gaseous WH2F3, name: trifluorodihydridotungsten | ωB97M-V//ωB97X-D3(BJ) | W 5d character of the orbital vacated on vertical ionization: 78 % | F 2p character of the orbital vacated on vertical ionization: 19 % | rms radius of the orbital vacated by ionization without geometry relaxation: 1.3 Å
gaseous WF4(NH2), name: amidotetrafluorotungsten | ωB97M-V//ωB97X-D3(BJ) | W 5d character of the orbital vacated on vertical ionization: 70 % | F 2p character of the orbital vacated on vertical ionization: 21 % | H 1s character of the orbital vacated on vertical ionization: 4 % | fraction of the orbital vacated by vertical ionization not spanned by the occupied free-atom shells: 5 % | rms radius of the orbital vacated by ionization without geometry relaxation: 1.4 Å
gaseous WO2(OMe), name: methoxodioxotungsten | ωB97M-V//ωB97X-D3(BJ) | W 5d character of the orbital vacated on vertical ionization: 53 % | W 6s character of the orbital vacated on vertical ionization: 30 % | O 2p character of the orbital vacated on vertical ionization: 12 % | fraction of the orbital vacated by vertical ionization not spanned by the occupied free-atom shells: 5 % | rms radius of the orbital vacated by ionization without geometry relaxation: 1.4 Å
gaseous W(CO)3(PH3), name: tricarbonyl(phosphine)tungsten | ωB97M-V//ωB97X-D3(BJ) | W 5d character of the orbital vacated on vertical ionization: 66 % | O 2p character of the orbital vacated on vertical ionization: 17 % | C 2p character of the orbital vacated on vertical ionization: 10 % | rms radius of the orbital vacated by ionization without geometry relaxation: 1.9 Å
gaseous WO(NMe2), name: (dimethylamido)oxotungsten | ωB97M-V//ωB97X-D3(BJ) | W 5d character of the orbital vacated on vertical ionization: 65 % | N 2p character of the orbital vacated on vertical ionization: 18 % | O 2p character of the orbital vacated on vertical ionization: 8 % | H 1s character of the orbital vacated on vertical ionization: 4 % | fraction of the orbital vacated by vertical ionization not spanned by the occupied free-atom shells: 6 % | rms radius of the orbital vacated by ionization without geometry relaxation: 1.6 Å
gaseous W(CO)4(PH3), name: tetracarbonyl(phosphine)tungsten | ωB97M-V//ωB97X-D3(BJ) | W 5d character of the orbital vacated on vertical ionization: 66 % | O 2p character of the orbital vacated on vertical ionization: 18 % | C 2p character of the orbital vacated on vertical ionization: 10 % | rms radius of the orbital vacated by ionization without geometry relaxation: 1.9 Å